YAG (Y3Al5O12) [Ia-3d], interstitial B by r2SCAN meta-GGA (remark: this charge state isn't settled) -> Bader charge on B for defect charge state q = -2 -1.08 e, Bader charge on B for defect charge state q = -3 -1.57 e